AuCu2GaS4 (I-42m), +2% biaxial strain in the (001) plane, other dimensions held; AM05; mean density of states in a window of roughly ±0.2 eV centred on E_F: 0.667 states/eV per atom
As2AuIn (#12), (001) plane strained biaxially by -0.8%; GGA-PBEsol; mean density of states in a window of roughly ±0.2 eV centred on E_F: 0.238 states/eV per atom; average Fermi velocity: 9.331 10⁵ m/s; strain-induced change in total energy: 1.159 meV/atom; mean in-plane stress σ_∥ (positive = tensile): -0.956 GPa
Mn4N (#221); MS-PBEl; mean density of states in a window of roughly ±0.2 eV centred on E_F: 0.974 states/eV per atom; spin polarization near E_F: -33.96 %; highest spin moment of any atom: 3.822 μB; vs experimental value: ordered moment = 3.53 μB (antiperovskite, powder, for Mn, 300 K, corner site Mn(I), neutron diffraction)
Mo2P (I4/mcm), on the lattice of Mo2B; SG4; mean density of states in a window of roughly ±0.2 eV centred on E_F: 0.590 states/eV per atom